DFT results

compound & space group & method & result \\
\hline
La2FePdSi4 & Amm2 & r2SCAN & magnetization M 0.00 μB/atom \\
CaLaPdPt & Amm2 & r2SCAN & 5d orbital population per Pt atom (occupied states) 9.2; occupied Pt 5d band center relative to the Fermi level -3.09 eV \\
Mn$_{5}$S$_{8}$ & F$\bar{4}$3m & r2SCAN & volume 18.9 Å^3/atom \\
PbCdF$_{4}$ & P4/mmm & r2SCAN & average QTAIM charge of Pb 1.62 e; average QTAIM charge of Cd 1.53 e; average QTAIM charge of F -0.79 e \\
FePd$_{4}$Cu & Cmmm & r2SCAN & incompressibility 179 GPa \\
Co(NH$_{3}$)$_{6}$(SeCN)Cl$_{2}$ & C2/m & r²SCAN+rVV10 & electron effective mass along [010] 4.6 m₀ \\
C$_{16}$H$_{12}$ClFN$_{2}$ & P$\bar{1}$ & r²SCAN+rVV10 & density of states effective mass for electrons 5.6 m₀; effective density of states in the conduction band at room temperature 3.3e+20 per cm³; ΔE to next CB 0.28 eV; hole density-of-states effective mass 21 m₀; effective density of states in the valence band at room temperature 2.3e+21 per cm³; energy separation between the two highest valence bands 0.06 eV \\
CaY$_{2}$Te$_{2}$Se$_{2}$ & P2/m & HSE06 & calculated band gap E$_{g}$ 1.72 eV \\
CrTiO$_{4}$(SO$_{4}$) & P1 & HSE06 & calculated band gap E$_{g}$ 3.08 eV \\
KBiNiBr$_{6}$ & P312 & r²SCAN+U+rVV10 & energy separation to the next valence band of the same spin 0.01 eV \\
Ba8RhPd2In & P2/m & r2SCAN & volume 47.1 Å^3/atom \\
CsMoF5 & C2/c & r²SCAN+U & energy above the ground-state hull 0.0 meV atom⁻¹; density 3.98 g/cc \\
ordered In$_{0.4}$Ga$_{0.4}$Al$_{0.2}$ & P4/mbm & r2SCAN & color coordinate L* 95; CIE a* 0.00; yellowness (b*) 0.00; chroma in the CIE L*a*b* colour space 0.00 \\
Sb$_{4}$AsTe$_{7}$ & P$\bar{3}$m1 & r²SCAN+rVV10 & E$_{form}$ -0.06 eV per atom \\
Na$_{3}$Er$_{2}$BiTe$_{6}$ & C2/m & r²SCAN+rVV10 & electron band mass 0.81 m₀ \\
La$_{2}$Ni$_{3}$PdSb$_{4}$ & P$\bar{4}$m2 & r2SCAN & resistivity–mean free path product along the worst axis 39.2 ×10⁻¹⁶ Ω m² \\